Calculated properties

Within HSEsol, triclinic C7H7N5O2S (space group #2) is found to have a calculated lowest direct band-gap energy E_dir of 4.838 eV. Within HSE06+D3(BJ), C9H5N (space group P-1) (+3% biaxial strain in the (010) plane, other dimensions held) is found to have a calculated lowest direct band-gap energy E_dir of 3.922 eV and a hole conductivity effective mass (directional harmonic mean) of 3.419 m0. Ag7Zr6F31 (space group R-3) was studied in HSE06, where its calculated lowest direct band-gap energy E_dir equals 4.938 eV. Within HSE06+D3(BJ), trigonal SnW3S7Te (space group #156) is found to have a calculated lowest direct band-gap energy E_dir of 0.860 eV and a hole conductivity effective mass (directional harmonic mean) of 7.698 m0. Within GW (G0W0@HSE06), triclinic C3H5N9 (space group #2) (-1.5% (001) biaxial strain) is found to have a calculated lowest direct band-gap energy E_dir of 6.916 eV. Within HSE06, trigonal hafnium ruthenium bromide (HfRuBr6) (space group #162) (in the unit cell of HfRuI6) is found to have a calculated lowest direct band-gap energy E_dir of 2.791 eV. tetragonal InAl4Sb2As3 (space group #119) was studied in r2SCANh+SOC, where its calculated lowest direct band-gap energy E_dir equals 1.387 eV. cubic perovskite BTO (external pressure of 16 GPa) was studied in B3LYP, where its calculated lowest direct band-gap energy E_dir equals 3.735 eV. Measurements on BaTiO3 (Pm-3m) at ambient pressure find a band gap of 3.41 eV (thermal gap from high-temperature equilibrium conductivity (above 600 C), conductivity minimum vs PO2). Within PBEsol+D3(BJ), NaBrF6 (space group R-3m) is found to have a calculated lowest direct band-gap energy E_dir of 3.720 eV. A 2D form of PbFBr was studied in GW (G0W0@r2SCAN), where its calculated lowest direct band-gap energy E_dir equals 5.627 eV. In5AlGa2PAs7 (space group Pm) (-4.5% biaxial strain in the (100) plane) was studied in HSE06, where its calculated lowest direct band-gap energy E_dir equals 0.835 eV, its energy relative to the unstrained structure equals 44.70 meV atom⁻¹ and its average in-plane normal stress (+ tensile, − compressive) equals -6.335 GPa. Within vdW-DF2, Sn3HfS3Se5 (space group P3m1) (+2% biaxial strain in the (0001) plane) is found to have a calculated lowest direct band-gap energy E_dir of 1.010 eV. Within r2SCAN0, triclinic C12H12N2Te2 (space group #2) is found to have a calculated lowest direct band-gap energy E_dir of 2.998 eV. Bi2Si3O9 (space group P63/m) (-1.2% uniaxial strain along [1-100]) was studied in PBEsol, where its calculated lowest direct band-gap energy E_dir equals 3.447 eV. lithium niobate-type magnesium metatitanate (+2% (0001) biaxial strain) was studied in PBEsol, where its calculated lowest direct band-gap energy E_dir equals 3.595 eV. Measurements on unstrained MgTiO3 (R-3) find a band gap of 3.7 eV (298 K). monoclinic HfZrI4Cl2 (space group #5) (+1% (001) biaxial strain) was studied in r2SCAN (remark: doubtful: the gap is so narrow that the bands may be crossed or inverted), where its calculated lowest direct band-gap energy E_dir equals 0.211 eV. tetragonal potassium hexaiodotellurate (space group #87) was studied in DD-RSH-CAM, where its calculated lowest direct band-gap energy E_dir equals 3.036 eV. tetragonal Sr4CuAuBi2 intermetallic (space group #123) was studied in HSE06, where its calculated lowest direct band-gap energy E_dir equals 0.183 eV. Within HSE06, orthorhombic zinc aluminate (space group #63) is found to have a calculated lowest direct band-gap energy E_dir of 5.693 eV and a median photon energy of the optical transitions of 14.08 eV. Within r2SCAN, In2Al5P3As4 (space group R3m) (at 1 GPa) is found to have a calculated lowest direct band-gap energy E_dir of 1.587 eV. Within PBEsol, cubic magnesium ruthenium hydride (Mg2RuH6) (space group #225) (uniaxial strain ε = +2% along [111]) is found to have a calculated lowest direct band-gap energy E_dir of 2.979 eV. Within r2SCAN, ScGa3Al3N7 (space group Cm) (-4.5% uniaxial strain along [010]) is found to have a calculated lowest direct band-gap energy E_dir of 3.146 eV. Within rVV10, trigonal Ga4Al4Se7S (space group #156) (under biaxial strain of +4.5% in the (0001) plane, other dimensions fixed) (remark: doubtful: the gap is so narrow that the bands may be crossed or inverted) is found to have a calculated lowest direct band-gap energy E_dir of 0.048 eV. monoclinic Bi6S2Te7 (space group #12) (-1.5% (100) biaxial strain) was studied in HSE06+D3(BJ), where its calculated lowest direct band-gap energy E_dir equals 0.808 eV.